Calculated properties

We ran r2SCAN on N at the B position in orthorhombic B1 Pt3 (space group P2221) (substitution level 1/8) and found that its lattice constant a is 3.829 Å, its lattice constant b is 7.250 Å, its lattice constant c is 3.975 Å, its mean distance from the doped site to its 6 nearest neighbours is 2.164 Å and its change in volume per atom is 0.096 %.
We ran HSE06 on monoclinic C4 Cr1 Hf1 Ti2 (010) (space group C2/m) (7.7 Å thick film) and found that its density of states within about 0.2 eV of the Fermi level is 0.125 states/eV per atom, its spin polarisation near the Fermi level is -12.62 % and its largest spin moment on one atom is 2.380 μB.